Calculated properties

Q: What does GGA-PBEsol give for BaAlBO3F2 in P-62c (+0.75% uniaxial strain along [0001])?
A: The effective mass of electrons is 0.45 m_e.

Task: estimate the GGA-PBE result for Cu1 K1 S4 Y2 in #63 (remark: doubtful: the differences between the cells may be largely numerical noise or rounding).
Answer: effective mass of electrons 0.69 m_e

Task: estimate the revPBE+D3(BJ) result for Li2 Mg1 O8 P2 Sr1 in #147.
Answer: effective mass of electrons 0.49 m_e

Task: estimate the PW91 result for Li4SrSe2Br2 in P4/mmm (+0.75% uniaxial strain along [110]).
Answer: effective mass of electrons 0.62 m_e

Q: What does GLLB-SC give for Al1 In1 P2 in #115 (uniaxial strain ∥ [001]: -1%)?
A: The effective mass of electrons is 0.33 m_e.

Q: What does vdW-DF-C09 give for Al5 As2 P3 in #160 (in the Ga5P3As2 lattice)?
A: The effective mass of electrons is 0.32 m_e.

Task: estimate the r2SCAN+rVV10 result for Ge1 Hf2 N4 in #122.
Answer: effective mass of electrons 0.57 m_e

Q: What does LDA give for Mg2 O10 Sn3 Ti1 in #8?
A: The effective mass of electrons is 0.47 m_e.